DFT results

compound & symmetry & functional & DD-r²SCANH E$_g$(min. direct) − E$_g$(fundamental) [eV] \\
\hline
RbTlBr$_4$ & #88 & DD-r2SCANH with spin-orbit coupling & 0.00 \\
Ag2Se & I4/m & DD-r2SCANH with spin-orbit coupling & 0.00 \\
NaInSe$_2$ & #166 & DD-r2SCANH with spin-orbit coupling & 0.28 \\
ScSbO$_4$ & #13 & DD-r2SCANH with spin-orbit coupling & 0.04 \\
chalcopyrite CuGaSe2 & I-42d & DD-r2SCANH with spin-orbit coupling & 0.00 \\
CaGeO3 perovskite & Pnma & DD-r2SCANH with spin-orbit coupling & 0.07 \\
beryllium oxide & #62 & DD-r2SCANH & 0.06 \\
stibnite antimony trisulfide & - & DD-r2SCANH with spin-orbit coupling & 0.09 \\
magnesium aluminate & #166 & DD-r2SCANH & 0.00 \\
C$_2$NF$_3$ & #62 & DD-r2SCANH & 0.00 \\
scandium fluoride & #17 & DD-r2SCANH & 0.05 \\
orthorhombic calcium metaplumbate & - & DD-r2SCANH with spin-orbit coupling & 0.00 \\